Calculations on a film of cubic GaSb (100) on cubic RbF (100) with r2SCAN+rVV10 yield an ideal work of separation (W$_{sep}$) of 0.35 J/m^2, a shortest nearest-neighbor distance across the interface of 1.91 Å and an interface dipole potential of 1.86 eV.